Calculated properties

Calculations on Bi substituting for Ir (site 2 of 2) in FeIr3 (space group P4/mmm) (1 in 24) with r2SCAN meta-GGA yield a DOS near E_F (about ±0.4 eV) of 0.881 states/eV per atom, a spin polarization P close to the Fermi level of -2.69 % and a largest local spin magnetic moment μ_spin of 3.307 Bohr magnetons.